Within r2SCAN, orthorhombic ZnBe2I4Br2 (Ibam) is found to have an electron–hole mass asymmetry (larger mean mass divided by smaller) of 1.01 and a mean effective mass m* of the heavier charge carrier of 1.58 mₑ.
monoclinic CsGaSe2 (C2/c) was studied in r2SCAN, where its electron–hole mass asymmetry (larger mean mass divided by smaller) equals 2.59 and its mean effective mass m* of the heavier charge carrier equals 2.13 mₑ.